First-principles data

The reaction C8H11O2Si* + H* → C6H6 + C2H6O2Si* at a full inhibitor layer of trimethoxy(phenyl)silane (bound by SiPh(OMe)3 + H* → SiC8H11O2* + CH4O; 2.1 per nm²) on amorphous SiO2 with 4.1 OH per nm² (1.45 nm² cell) was studied in transition-state theory on HSE06-D3(BJ)//r2SCAN+rVV10 (remark: r2SCAN+rVV10 missed its lab check on layers' densities and losses; one patch of a glass that a learned potential made; the slab has a lower form), where its log10 of the site-normalized net reaction rate in s⁻¹ at 150 °C, with competing channels neglected equals -10.4, its log10 of the site-normalized net reaction rate in s⁻¹ at 250 °C, with competing channels neglected equals -6.0, its log10 of the site-normalized net reaction rate in s⁻¹ at 350 °C, with competing channels neglected equals -3.1 and its log10 of the site-normalized net reaction rate in s⁻¹ at 450 °C, with competing channels neglected equals -0.9.